First-principles data

amorphous In-Ga-Zn oxide (In:Ga:Zn = 10:1:1), In atom (bonded to 6 O; 2.69 Å from the defect) at interstitial H (charge +1; as a hydroxyl; nearest metals Zn at 2.5 Å, In at 2.7 Å, In at 2.8 Å, In at 2.8 Å and In at 3.4 Å)
functional: HSE06 on r2SCAN geometries
remark: such values missed their lab check, which had only other elements; a learned potential made the glass
C_Q(¹¹⁵In): -373 MHz

amorphous In-Ga-Zn-O (In:Ga:Zn = 3:2:1), In atom (bonded to 6 O; 3.91 Å from the defect) at an O vacancy holding one H (charge -1; as H on metal; the missing O was bonded to 3 In; nearest metals In at 1.9 Å, In at 2.0 Å, In at 2.4 Å, In at 3.0 Å and Ga at 3.5 Å)
functional: HSE06 on r2SCAN geometries
remark: such values missed their lab check, which had only other elements; a learned potential made the glass; metals trap two of the electrons, and in HSE06 such forms are almost never as stable as charge +1; the sign means little, as η is near 1
C_Q(¹¹⁵In): -136 MHz

amorphous In-Ga oxide (In:Ga = 3:1), In atom (bonded to 5 O; 3.55 Å from the defect) at an O vacancy (charge +2; the missing O was bonded to 4 In; nearest metals In at 2.1 Å, In at 2.2 Å, In at 2.4 Å, In at 2.6 Å and In at 3.5 Å)
functional: LAK on r2SCAN geometries
remark: such values missed their lab check, which had only other elements; a learned potential made the glass; the structure isn't a minimum in HSE06
C_Q(¹¹⁵In): 283 MHz

amorphous In-Ga-Zn-O (In:Ga:Zn = 1:1:4), In atom (bonded to 5 O; 3.97 Å from the defect) at an O vacancy holding one H (charge -1; as H on metal; the missing O was bonded to 1 In, 1 Ga and 2 Zn; nearest metals Ga at 1.9 Å, Zn at 2.1 Å, In at 2.4 Å, Zn at 2.6 Å and In at 3.3 Å)
functional: LAK on r2SCAN geometries
remark: such values missed their lab check, which had only other elements; a learned potential made the glass; it may ionize in a larger cell; metals trap two of the electrons, and in HSE06 such forms are almost never as stable as charge +1
C_Q(¹¹⁵In): 71 MHz